Calculated properties

r²SCAN+D4 predicts that a neutral vacancy on the Cl sublattice in tetragonal antiperovskite Li$_{2}$HOCl (40-atom cell) has a net spin moment of the cell of 1 μB and a largest spin moment on one atom of 0.024 μB.